Computed values

We ran r²SCAN+rVV10 on VRu2Si (space group Fm-3m, #225) (under 7.5 GPa pressure) (remark: not the ground state) and found that its N(E) within ~0.2 eV of E_F is 0.528 states/eV per atom, its avg. Fermi velocity v_F is 2.237 10⁵ m/s, its spin polarization around the Fermi energy is 98.50 % and its largest on-site spin moment is 1.021 μB. When ZrWV2 (space group Fm-3m, #225) is calculated with DFT-PBEsol, the N(E) within ~0.2 eV of E_F is 1.636 states/eV per atom, the avg. Fermi velocity v_F is 3.890 10⁵ m/s, the modulus of rigidity (Hill average) is 36.18 GPa, the modulus of elasticity (Hill average) is 102.0 GPa, the elastic stiffness constant C11 is 276.5 GPa and the elastic stiffness constant C12 is 142.0 GPa. When YRhAuAg (space group Pmmm, #47) is calculated with rev-vdW-DF2, the N(E) within ~0.2 eV of E_F is 0.122 states/eV per atom. We ran DFT (r2SCAN) on MnP-type platinum monogermanide (space group Pnma, #62) (biaxially strained by +1.5% in the (100) plane, cell otherwise fixed) and found that its N(E) within ~0.2 eV of E_F is 0.259 states/eV per atom, its E_strain is 7.565 meV/atom and its mean biaxial stress (tension positive) is 4.700 GPa.